formula; space group; theory; result
MgSb2S4; C2/m; r²SCAN+rVV10; "elastic constant (C44) 7.0 GPa; elastic constant (C55) 7.1 GPa; elastic constant (C66) 30.3 GPa; elastic constant (C15) 0.2 GPa; elastic constant (C25) 0.3 GPa; elastic constant (C35) 3.1 GPa"
C1 S2 Sc6 Se3; C2/m; r2SCAN; "elastic constant (C44) 73.2 GPa; elastic constant (C55) 75.4 GPa; elastic constant (C66) 67.1 GPa; elastic constant (C15) -15.3 GPa; elastic constant (C25) 14.9 GPa; elastic constant (C35) 0.6 GPa"
Sc-Ru-Al compound Sc4RuAl3; P4/mmm; r2SCAN; "elastic constant (C11) 157 GPa; elastic constant (C12) 67.9 GPa; elastic constant (C13) 77.6 GPa; elastic constant (C33) 107 GPa; elastic constant (C44) 88.7 GPa; elastic constant (C66) 90.8 GPa"
Sr-Y-Zn compound Sr5YZn6; Cmmm; r2SCAN; "elastic constant (C11) 64.3 GPa; elastic constant (C12) 13.7 GPa; elastic constant (C13) 20.6 GPa; elastic constant (C22) 59.8 GPa; elastic constant (C23) 19.2 GPa; elastic constant (C33) 59.3 GPa"
Nb2 Pd1 S4 Se2; C2/m; r²SCAN+rVV10; elastic constant (C46) -2.6 GPa
Cr-Mn-Al compound CrMnAl24; C2/m; r2SCAN; "elastic constant (C44) 68.7 GPa; elastic constant (C55) 60.8 GPa; elastic constant (C66) 68.2 GPa; elastic constant (C15) -0.6 GPa; elastic constant (C25) 0.8 GPa; elastic constant (C35) -0.1 GPa"
Sr-Pt-Al compound SrPtAl2; Cmcm; r2SCAN; "elastic constant (C44) 31.4 GPa; elastic constant (C55) 67.3 GPa; elastic constant (C66) 26.2 GPa"
As1 O7 P2; P1; r2SCAN; "elastic constant (C45) 10.2 GPa; elastic constant (C46) 4.8 GPa; elastic constant (C56) -8.4 GPa"
maldonite (Au2Bi); -; r2SCAN; "elastic constant (C11) 137 GPa; elastic constant (C12) 97.9 GPa; elastic constant (C44) 25.5 GPa"
barium ruthenium iridium silicide (BaRuIrSi2); I-4m2; r2SCAN; "elastic constant (C11) 211 GPa; elastic constant (C12) 80.7 GPa; elastic constant (C13) 41.2 GPa; elastic constant (C33) 73.5 GPa; elastic constant (C44) 58.7 GPa; elastic constant (C66) 102 GPa"
tantalum gold sulfide (Ta14AuS2); R-3; r2SCAN; elastic constant (C15) 2.2 GPa
gadolinium osmium boride (GdOs2B2); Fddd; r2SCAN; "elastic constant (C11) 303 GPa; elastic constant (C12) 160 GPa; elastic constant (C13) 201 GPa; elastic constant (C22) 368 GPa; elastic constant (C23) 116 GPa; elastic constant (C33) 271 GPa"